Computed values

Calculations on GdRe4Si2 in Pnnm with r²SCAN yield a log moment slope with log volume of 0.03 and a hydrostatic bulk modulus of 251 GPa. With r²SCAN, we obtain for ZrMnSn in P63/mmc a log moment slope with log volume of 0.54 and a hydrostatic bulk modulus of 88.7 GPa. With r²SCAN, we obtain for HfTi2AuN in P4/mmm a log moment slope with log volume of 1.38 and a hydrostatic bulk modulus of 189 GPa. With r²SCAN, we obtain for Mn2FeZnN in P4/mmm a log moment slope with log volume of 0.70 and a hydrostatic bulk modulus of 142 GPa. With r²SCAN, we obtain for MnAgAuGa in P-4m2 a log moment slope with log volume of 0.34 and a hydrostatic bulk modulus of 109 GPa. With r²SCAN, we obtain for La6RhZn2 in P-62m a log moment slope with log volume of 10.2 and a hydrostatic bulk modulus of 34.0 GPa. With r²SCAN, we obtain for Ba4SrAg in P21/m a log moment slope with log volume of -0.04 and a hydrostatic bulk modulus of 10.3 GPa. With r²SCAN, we obtain for ScAgGa in P-6m2 a log moment slope with log volume of -0.85 and a hydrostatic bulk modulus of 90.0 GPa. With r²SCAN, we obtain for Nb6FeRh in Pm-3 a log moment slope with log volume of 1.40 and a hydrostatic bulk modulus of 192 GPa. With r²SCAN, we obtain for HfTi2Zn9 in R-3m a log moment slope with log volume of 0.93 and a hydrostatic bulk modulus of 117 GPa. Calculations on Hf2TiRu in P4/mmm with r²SCAN yield a log moment slope with log volume of 0.76 and a hydrostatic bulk modulus of 137 GPa. With r²SCAN, we obtain for BaMn2Ge2 in I4/mmm a log moment slope with log volume of 0.34 and a hydrostatic bulk modulus of 57.0 GPa.